Calculated properties

| Crystal | Functional | Remark | κ at 300 K in the Allen-Feldman model [W/(m·K)] | α(300 K) [mm²/s] |
|---|---|---|---|---|
| a-Ta0.87Te0.13Ox | r²SCAN+rVV10 | a learned potential made the glass; this method failed its lab check; its conductivities tend to be low | 0.620 | 0.295 |
| amorphous Sb33Ge27Te40 | r²SCAN+rVV10 | a learned potential made the glass; this method failed its lab check; its conductivities tend to be low | 0.154 | 0.123 |